DFT results

amorphous In-Ga-Zn oxide (In:Ga:Zn = 4:2:3), O atom (bonded to 2 In and 1 Ga; 3.24 Å from the defect) at interstitial H (charge -1; as a hydroxyl; nearest metals Zn at 2.3 Å, Zn at 2.3 Å, Zn at 2.5 Å, In at 2.7 Å and In at 3.1 Å) / r²SCAN (remark: not checked against measurements; a learned potential made the glass; it may ionize in a larger cell; metals trap two of the electrons, and in HSE06 such forms are almost never as stable as charge +1; without the cell's charged background, about 0.2 eV higher per unit of positive charge; with the core hole its sign may differ) / initial-state O 1s core-level shift (CLS) from the mean O binding energy in the defect-free film 0.14 eV / O 1s binding energy shift in the initial-state approximation, relative to the same atom without the defect -0.15 eV
amorphous InGaZnO_x (In/Ga/Zn molar ratio 5/1/6), O atom (bonded to 2 In and 1 Zn; to 2 In and 2 Zn without the defect; 2.43 Å from the defect) at an O vacancy holding one H (charge +1; as H on metal; the missing O was bonded to 4 In; nearest metals In at 1.9 Å, In at 2.3 Å, In at 2.3 Å, In at 2.4 Å and In at 3.8 Å) / r²SCAN (remark: not checked against measurements; a learned potential made the glass; without the cell's charged background, about 0.2 eV higher per unit of positive charge; with the core hole its sign may differ) / initial-state O 1s core-level shift (CLS) from the mean O binding energy in the defect-free film 0.19 eV / O 1s binding energy shift in the initial-state approximation, relative to the same atom without the defect 0.09 eV